Calculated properties

Crystal & Case & Theory & Si-O distance at the transition state (a bond that the reaction forms) [Å] & N-Al distance at the transition state (a bond that the reaction forms) [Å] & Si-N distance at the transition state (a bond that the reaction breaks) [Å] \\
\hline
bare α-Al2O3(0001) & reaction SiH(NMe2)3 → SiH(NMe2)2* + NMe2* (dissociative adsorption), periodic cell with a 1.37 nm² cross section & r²SCAN+rVV10 & 2.31 & 1.93 & 1.89 \\